Task: estimate the GGA-PBEsol result for grain-boundary diffusion of Mo along the (112̄4)[11̄00] symmetric tilt boundary of hcp Ru (remark: the same calculation in r2SCAN missed its lab check).
Answer: migration energy of the substitutional molybdenum–ruthenium vacancy complex along [11̄00] 2.18 eV, migration energy of the substitutional molybdenum–ruthenium vacancy complex along [224̄3̄] 2.04 eV, barrier to molybdenum migration by an interstitial or interstitialcy mechanism along [11̄00] 2.19 eV and barrier to molybdenum migration by an interstitial or interstitialcy mechanism along [224̄3̄] 1.70 eV

Q: What does DD-RSH-CAM give for Bi_Se in alpha-arsenic triselenide (4e site, 2-fold As coordination, ⟨d⟩ = 2.45 Å) (remark: a charge may not be stable; a further charge may be stable; this method missed its lab check)?
A: The most positive thermodynamically stable charge state is 3 e.

Q: What does r2SCAN+rVV10 give for the ligand transfer F* + SiHCl(CH3)2 → H* + SiFCl(CH3)2, which hands H to a top Si atom (originally bonded to 3 O and 1 F) on amorphous SiO₂ with 4.1 F/nm² (1.45 nm^2 surface supercell) (remark: one patch of a glass that a learned potential made; the surface is metastable, as it has a lower form)?
A: The interatomic H-Si distance in the activated complex (bond made by the reaction) is 1.58 Å, the interatomic Si-F distance in the activated complex (bond made by the reaction) is 1.92 Å, the r(Si-H) at the TS, bond broken is 1.72 Å, the r(F-Si) at the TS, bond broken is 1.85 Å and the minimum possible magnitude of the TS imaginary frequency is 105 cm-1.

Q: What does r²SCAN give for an O atom (bonded to 1 In and 3 Zn; 3.39 Å from the defect) at an O vacancy (charge +2; the missing O was bonded to 2 In and 2 Zn; nearest metals In at 2.4 Å, In at 2.4 Å, Zn at 2.6 Å, Zn at 3.4 Å and Zn at 3.5 Å) in amorphous In-Ga-Zn oxide (In:Ga:Zn = 2:1:3) (remark: such values missed their lab check; a learned potential made the glass)?
A: The ¹⁷O quadrupole coupling C_Q (eQV_zz/h) is 1.87 MHz and the EFG asymmetry parameter η is 0.22.

Q: What does HSE give for Tc_Si in β-silicon nitride (charge +2, spin 1/2, about Cs symmetry, nucleus: Si with 4 N at 1.71 to 1.78 Å, 3.02 Å from the atom with the most spin, mean of 2 alike) (remark: the isotropic part lacks core polarization)?
A: The ²⁹Si A-tensor principal component of least magnitude is -14.0 MHz, the ²⁹Si principal hyperfine coupling constant (intermediate in magnitude) is -14.3 MHz and the silicon-29 hyperfine interaction along the principal axis of strongest coupling is -20.4 MHz.

Q: What does harmonic transition-state theory on RPBE//rev-vdW-DF2 give for the decomposition of adsorbed Co(CO)₄ to adsorbed Co(CO)₃ and CO over Co/Si-terminated CoSi(100) with 13.7 preadsorbed silicon atoms per square nanometer (cell cross-section 1.17 nm^2) (remark: the surface itself rearranges; the saddle has no imaginary mode on a rigid slab; may be too fast, as any rise to the separated fragments isn't counted)?
A: The log₁₀ of the forward rate constant kf (s⁻¹) at 200 °C is 10.4, the log₁₀ of the forward rate constant kf (s⁻¹) at 300 °C is 10.8 and the log₁₀ of the forward rate constant kf (s⁻¹) at 400 °C is 11.1.

Task: estimate the RPBE + harmonic transition-state theory on rescaled r2SCAN geometries and vibrations result for P migration by the interstitial mechanism in Pt (space group Fm-3m) (under 1 bar each of PH3 and H2, as if the solution stayed dilute and no compound formed) (remark: not checked against measurements; run without spin, though r2SCAN would give the crystal moments; the small cell strains the saddle, raising its energy).
Answer: log10 permeability in atoms/(m·s) at 100 °C 2.3 and log10 permeability in atoms/(m·s) at 400 °C 11.5

Q: What does r2SCAN ΔSCF on HSE06 geometries give for an O atom (bonded to 1 H at 0.97 Å and 2 Si at 1.74 to 1.75 Å; bonded to the added H; 3.3 Å into the amorphous SiO2 from the interface) at interstitial H (charge +1; 3.1 Å into the amorphous SiO2 from the interface) in a stack of nitrided SiO2 on 4H-SiC(11-20) (remark: atoms' shifts narrowly missed their lab check; one small model of the interface)?
A: The O 1s core-level shift relative to the same atom in the defect-free structure is 4.24 eV.

Task: estimate the rev-vdW-DF2 result for atomic chlorine incorporated interstitially just below the Si-terminated (011) facet of IrSi (axes b < a < c, 1.3 Cl atoms/nm², most stable site 2.15 to 4.3 Å deep) (remark: a whole plane shifted sideways, so it may depend on the slab's size; metastable, as a structure with a displaced host atom lies lower).
Answer: Δr_max (host atoms) 0.76 Å and host-lattice strain energy 3.60 eV

Task: estimate the HSE result for C on As's site next to a vacancy of As in zinc-blende GaAs (space group F-43m) (net spin 1 μB at charge -1 and 0 μB at charge -2) (remark: one charge is never the lowest (negative U); the pair isn't bound at some charges).
Answer: ΔQ in the one-dimensional configuration coordinate diagram (-1/-2) 9.86 amu^½ Å and max. atomic displacement, -1/-2 0.70 Å

Task: estimate the DD-PBE0 on HSE06 geometries result for Pt on Ge's site in diamond-cubic Ge (space group Fd-3m) (at the measured lattice, charge +1, spin 1/2, about C3v symmetry, nucleus: Ge with 1 Pt at 2.41 Å and 3 Ge at 2.44 to 2.48 Å, 2.41 Å from the atom with the most spin, mean of 3 alike) (remark: sensitive to the k-mesh).
Answer: net unpaired spin inside the atomic Voronoi polyhedron 0.035 electrons

Task: estimate the RPBE result for diffusion of the interstitial B along the Σ7 (321)[-111] symmetric tilt grain boundary in CsCl-type NiAl (remark: not checked against measurements).
Answer: migration barrier along [1̄11] 0.96 eV, migration barrier along [14̄5] 2.10 eV, lowest-direction migration energy relative to bulk 0.78 eV and migration barrier in the easiest direction minus the bulk's, plus the segregation energy -1.62 eV

Task: estimate the HISS result for copper on the indium site with added hydrogen near the interface of a-HfO₂ on a-In₂O₃ (within non-crystalline In₂O₃, 3.2 Å from interface no. 1) (remark: one site in one model; includes a wider rearrangement of the stack; not checked against measurements).
Answer: dissociation energy for release of a free H atom, defect charge q = +4 in both initial and final states 5.46 eV and Eb(H) at EF = EV of a-In₂O₃ (vs. free H atom, Eb > 0 means bound) 5.46 eV

Q: What does r2SCAN on HSE06 geometries give for the Hᵢ-Ta_Hf associate in hafnium oxide (space group Pca2₁) (charge -3, spin 1/2, about C1 symmetry, nucleus: H with 1 Ta at 1.79 Å and 2 Hf at 2.04 to 2.22 Å, part of the defect, 1.79 Å from the atom with the most spin) (remark: the electron may be partly the host's own)?
A: The isotropic ¹H HFCC a_iso is -29.5 MHz, the ¹H anisotropic hyperfine constant b (A∥ = a + 2b) is -7.17 MHz and the net unpaired spin inside the atomic Voronoi polyhedron is 0.065 electrons.

Task: estimate the LAK on r2SCAN geometries result for an O atom (bonded to 1 Ga and 2 Zn; to 1 Ga and 3 Zn without the defect; 2.58 Å from the defect) at an O vacancy (charge 0; the missing O was bonded to 4 Zn; nearest metals Zn at 1.8 Å, Zn at 1.8 Å, Zn at 1.9 Å, Zn at 3.0 Å and Ga at 3.3 Å) in amorphous Ga-Zn oxide (Ga:Zn = 1:1) (remark: such values missed their lab check; a learned potential made the glass).
Answer: ¹⁷O quadrupole coupling C_Q (eQV_zz/h) 4.36 MHz

Task: estimate the HSE result for Ir_Al in corundum (alumina) (+1 charge state, S = 1/2, symmetry close to C3).
Answer: integrated spin density summed over all Al sites 0.01 electrons, integrated spin density summed over all Ir sites 0.72 electrons and integrated spin density summed over all O sites 0.27 electrons